First-principles data

TaRhSn in P6̄2m, #189 | DFT (r2SCAN) | net moment: 0.00 μB/atom
CsMn₂GaO₆ in Cmcm, #63 | r²SCAN+U | calculated least direct gap: 2.59 eV
GdU₂O₆ in Imm2, #44 | r²SCAN+U | energy of formation: -3.71 eV/atom
Fe₃ScO₆ in Pna2₁, #33 | DFT (r2SCAN) | largest atomic moment: 3.80 μB | magnetisation: 0.00 T | lead of parallel spins over the best other order: -211 meV per magnetic atom
CrB-type HfPt | DFT (r2SCAN) | calculated band gap: 0.00 eV
LiVF₃ in Fdd2, #43 | r²SCAN+rVV10 | net moment: 0.00 μB/atom
ScMnGe in P6̄2m, #189 | DFT-PBE | largest atomic moment: 2.31 μB | magnetisation: 0.51 T | size of the spin polarisation at Fermi level: 40 % | lead of parallel spins over the best other order: 6.4 meV per magnetic atom
RuPt₃ in Pm3̄m, #221 | DFT (r2SCAN) | density: 18.93 g/cm³ | energy above competing phases: 53 meV/atom | cohesive energy: 5.80 eV/atom | states at Fermi level: 0.96 per eV per atom
LiAuBr₄ in C2/c, #15 | HSE06+D3 | net moment: 0.00 μB/atom
K2CuBi in Cmcm | DFT (r2SCAN) | volume: 34.1 Å³/atom
Ti2GeC MAX phase in P63/mmc | DFT (r2SCAN) | volume: 13.3 Å³/atom
MgAl₂TiN₄ in P3̄m1, #164 | DFT (r2SCAN) | density: 3.71 g/cm³ | energy above competing phases: 149 meV/atom | cohesive energy: 5.54 eV/atom